Simulation summary

r²SCAN on HSE06 geometries gives interstitial N in diamond cubic Si [Fd-3m] (charge 0, spin 1/2, about Cs symmetry, nucleus: Si with 1 N at 1.78 Å and 4 Si at 2.33 to 2.65 Å, 2.65 Å from the atom with the most spin) a Voronoi atomic spin population ρ of 0.022 electrons.
PBEsol on HSE06 geometries gives a carbon vacancy paired with a phosphorus-for-carbon substitution (V_{C}–P_{C}) in 4H-SiC (4H polytype, charge +2, spin 1/2, on the quasi-cubic site of C and the quasi-cubic site of C, about C1 symmetry, nucleus: Si with 3 C at 1.83 to 1.87 Å, with the most spin) a Voronoi atomic spin population ρ of 0.179 electrons.
DD-PBE0 on HSE06 geometries gives a silicon-for-hafnium substitution (Si_{Hf}) in o-HfO₂ [Pca2₁, orthorhombic] (charge +1, spin 1/2, about C1 symmetry, nucleus: Hf with 7 O at 2.00 to 2.72 Å, 2.72 Å from the atom with the most spin) (remark: the electron may be partly the host's own) a Voronoi atomic spin population ρ of -0.002 electrons.
r²SCAN on HSE06 geometries gives Cu on Si's site in alpha-quartz SiO2 [P3221] (charge -1, spin 1, about C2 symmetry, nucleus: Si with 4 O at 1.60 to 1.62 Å, 5.91 Å from the atom with the most spin, mean of 2 alike) a Voronoi atomic spin population ρ of 0.001 electrons.